When NaTi2Cl6 [P-31m] is calculated with rev-vdW-DF2, the calculated density is 2.73 g/cm³, the ΔE vs. competing phases is 59 meV atom⁻¹ and the total DOS at the Fermi energy is 0.64 per eV per atom.